Computed values

Task: estimate the B3LYP-D4/C-PCM result for the third intermediate in the aqueous cleavage of the Ge-N bond of GeF3-NH2 (a cluster model of the oxidised surface of a nitride of Ge) by H2O2 (keeping its O-O bond) (3 further explicit waters, etchant at 1 mol/L, associative path; at this point: adduct).
Answer: r(Ge–N_leaving) 1.985 Å, germanium–oxygen distance in the new bond 1.819 Å and angle of the new bond relative to the bond to the leaving group 97 deg

Task: estimate the B3LYP-D4/C-PCM result for the fifth transition state in the aqueous cleavage of the Ge-N bond of GeF3-NH2 (a cluster model of the oxidised surface of a nitride of Ge) by F⁻ (3 further explicit waters, etchant at 1 mol/L, associative path; at this point: Ge-N breaks).
Answer: r(Ge–N_leaving) 2.964 Å and imaginary-mode frequency ν_i (magnitude) 155 cm-1